DFT results

Crystal	Space group	Case	Theory	Remark	Result
Co2Pt2Cu3	No. 12	(100) surface, 10.2 Å thin film	HSE06	-	density of states within about 0.2 eV of the Fermi energy 0.378 states/eV per atom; spin polarisation in the vicinity of the Fermi level -27.26 %; largest atomic spin magnetic moment 2.460 μ_B
BaOsF6	R-3m	(11-20) surface, 11.3 Å film	HSE06	-	computed energy band gap 1.67 eV
Sc3HfZn4	P4/mmm	-	BEEF-vdW	-	density of states within about 0.4 eV of the Fermi energy 0.830 states/eV per atom
Y2HfN3	No. 139	(110) surface, 9.5 Å thin film	PBEsol	doubtful	WF 1.98 eV
Tl2CdMnF6	No. 225	-	vdW-DF-cx	-	largest atomic spin magnetic moment 4.525 μ_B
ZnCu3S4	No. 215	-	PBEsol	-	ΔH_f -0.33 eV/atom
Sc2SiSe	No. 166	(10-10) surface, 10.9 Å thin film	LDA	-	WF 3.88 eV
In3Ga5P7As	Pmm2	neutral In vacancy (site 1 of 3), 32-atom cell	LDA	doubtful	total spin moment m_s of the cell 0.001 μ_B; largest atomic spin magnetic moment 0.000 μ_B
CoPtB2	No. 12	-	PET-OMat-S (machine-learned potential)	-	Hill shear modulus 44.44 GPa; polycrystalline Young's modulus (Hill) 126.1 GPa; highest zone-center phonon frequency of the computed cell 755.6 cm-1; Poisson's ratio (Hill) 0.419; isotropic aggregate V_P 5.118 km/s; shear sound speed (polycrystalline) 1.915 km/s
ZrIr2Si	-	film, in (001) orientation,, about 10 Å thick, orientation given in the ordered crystal's axes, with ruthenium in place of the outermost iridium	LDA	-	density of states within about 0.2 eV of the Fermi energy 0.800 states/eV per atom
CuCo2As2O8	No. 2	Ge_As defect, on 1 of 8 sublattice sites	r2SCAN+rVV10	doubtful: it includes the strain energy of another functional's geometry	substitutional energy -0.46 eV
Ga2AlAs3	No. 146	Sn_Al defect (site 1 of 2), on 1 of 8 sublattice sites	r2SCAN	-	computed max. energy gap near E_F 1.052 eV; computed HOMO-LUMO gap 0.000 eV